DFT results

| Compound | Space group | System | Theory | Remark | Result |
|---|---|---|---|---|---|
| RaRhF₆ | R3̄m | (112̄0) surface, 7.6 Å thick | HSE | - | VBM depth below vacuum 8.71 eV |
| VIr5 | Cmmm | (100) surface, 7.6 Å film | r2SCAN+SOC | - | average DOS within approximately ±0.2 eV of the Fermi level 1.047 states/eV per atom |
| W2S2SeTe | P3m1 | neutral S vacancy (site 1 of 4), 36-atom cell | PBEsol0 | doubtful: the run may have ended in a false, metastable or unconverged electronic or spin state | calculated max. energy gap near EF 0.633 eV; calculated energy of the lowest unoccupied state relative to the highest occupied state 0.633 eV |
| Sc₃Pd₁₂Sb | P4/mmm | neutral palladium vacancy defect (site 2 of 5), supercell of 32 atoms | r²SCAN | - | average DOS within approximately ±0.4 eV of the Fermi level 0.438 states/eV per atom |